DFT results

Co_Hf in tetragonal HfO2 was studied in DFT-r2SCAN (remark: this charge state isn't settled), where its r_min(Co–O), charge state q = -4 equals 2.01 angstrom and its cobalt displacement from the lattice site in the -4 charge state equals 1.33 angstrom. Within DFT-HSE06, Co substituting for W next to O substituting for Se in free-standing single-layer 2H-WSe2 (remark: such sites, shapes and spins missed their lab check) is found to have a separation between the Co atom and its closest neighbour, O, for q = 0 of 2.17 angstrom, a Bader partial charge on the Co atom, cell charge 0 of 0.85 e, a separation between the O atom and its closest neighbour, W, for q = 0 of 1.98 angstrom, a Bader partial charge on the O atom, cell charge 0 of -1.15 e, a spin magnetic moment per supercell, charge state -1 of 4 Bohr magnetons and a separation between the Co atom and its closest neighbour, O, for q = -1 of 2.20 angstrom.